[r2SCAN+rVV10] GaCaSb [Cmcm]: band centre from the Fermi level (filled shells, Sb 5p) = -2.54 eV
[r2SCAN+U+rVV10] MnAgKCl4 [P2_1/m]: magnetic moment = 0.0 μB/atom
[r2SCAN+rVV10] C14H21NO3 [P21]: nearest neighbours (H–N) = 1.04 Å, nearest neighbours (C–H) = 1.08 Å, nearest neighbours (C–O) = 1.25 Å, nearest neighbours (C–C) = 1.38 Å
[r²SCAN] Zn4Pd5Zr [P4/mmm]: field gradient Vzz (Zr) = -5.35 ×10²¹ V/m², field gradient's asymmetry (Zr) = 0.00, quadrupole coupling size (Zr) = 22.8 MHz, highest NQR line (Zr) = 6.83 MHz